First-principles data

tetragonal TiPd<sub>2</sub>Zn<sub>3</sub> intermetallic in No. 99 was studied in HSE06, where its mean density of states in a window of roughly ±0.2 eV centred on E<sub>F</sub> equals 0.336 states/eV per atom, its spin polarization near the Fermi level equals 5.26 % and its maximum spin magnetic moment on a single atom equals 0.637 Bohr magnetons.
Within r²SCAN, the tetragonal GeSiTi<sub>4</sub> (101) surface in No. 124 (5.8 Å slab) is found to have a mean density of states in a window of roughly ±0.2 eV centred on E<sub>F</sub> of 0.858 states/eV per atom.
A (100) slab of tetragonal Cu<sub>5</sub>GaAl<sub>2</sub> intermetallic in No. 139 (4.2 Å slab) was studied in PBEsol, where its mean density of states in a window of roughly ±0.2 eV centred on E<sub>F</sub> equals 0.341 states/eV per atom.
Within r2SCAN+D3(BJ), a 2D sheet of tetragonal SiTaTe in No. 129 (3L) is found to have a mean density of states in a window of roughly ±0.2 eV centred on E<sub>F</sub> of 0.395 states/eV per atom.
Within HSE06, a (010) slab of orthorhombic Sr<sub>3</sub>MgIn intermetallic in No. 63 (11.0 Å slab) is found to have a mean density of states in a window of roughly ±0.2 eV centred on E<sub>F</sub> of 0.633 states/eV per atom.
A (11-20) slab of hexagonal ThCd<sub>2</sub> intermetallic in No. 191 (12.5 Å slab) was studied in r2SCAN+D3(BJ)-ATM (remark: doubtful), where its mean density of states in a window of roughly ±0.2 eV centred on E<sub>F</sub> equals 0.818 states/eV per atom.
Within r²SCAN, the orthorhombic AsCo<sub>2</sub>LaN (100) surface in No. 63 (7.5 Å slab) is found to have a mean density of states in a window of roughly ±0.2 eV centred on E<sub>F</sub> of 0.509 states/eV per atom, a spin polarization near the Fermi level of -38.94 % and a maximum spin magnetic moment on a single atom of 1.427 Bohr magnetons.
orthorhombic Zr<sub>2</sub>Co<sub>2</sub>Sn intermetallic in No. 65 was studied in LDA, where its mean density of states in a window of roughly ±0.2 eV centred on E<sub>F</sub> equals 0.971 states/eV per atom.
Within r²SCAN, ZrNi2Si2 in P4/nmm is found to have a mean density of states in a window of roughly ±0.2 eV centred on E<sub>F</sub> of 0.394 states/eV per atom.
Within LDA, a (001) slab of tetragonal Au<sub>2</sub>Cu intermetallic in No. 139 (11.4 Å slab) (remark: doubtful) is found to have a mean density of states in a window of roughly ±0.2 eV centred on E<sub>F</sub> of 0.264 states/eV per atom.
the tetragonal AsGaInSb (110) surface in No. 99 (10.8 Å slab) was studied in PBEsol, where its mean density of states in a window of roughly ±0.2 eV centred on E<sub>F</sub> equals 0.296 states/eV per atom.
A (11-20) slab of hexagonal Nb<sub>4</sub>AuAlC<sub>2</sub> (niobium gold aluminum carbide) in No. 187 (7.8 Å slab) was studied in PBEsol, where its mean density of states in a window of roughly ±0.2 eV centred on E<sub>F</sub> equals 0.632 states/eV per atom.
Within r²SCAN, O<sub>2</sub>V(R) is found to have a mean density of states in a window of roughly ±0.2 eV centred on E<sub>F</sub> of 0.454 states/eV per atom, a spin polarization near the Fermi level of 100 % and a maximum spin magnetic moment on a single atom of 0.960 Bohr magnetons.
A (110) slab of tetragonal Ti<sub>2</sub>TaBi intermetallic in No. 123 (9.8 Å slab) was studied in PBEsol, where its mean density of states in a window of roughly ±0.2 eV centred on E<sub>F</sub> equals 0.953 states/eV per atom.
Within PBEsol, cubic PtIn<sub>2</sub> intermetallic in No. 225 is found to have a mean density of states in a window of roughly ±0.2 eV centred on E<sub>F</sub> of 0.377 states/eV per atom and an average electron speed at the Fermi level of 11.43 10⁵ m/s.
The (10-10) surface of Zr6PdSe2 in P-62m (19.3 Å film) was studied in HISS, where its mean density of states in a window of roughly ±0.2 eV centred on E<sub>F</sub> equals 0.568 states/eV per atom.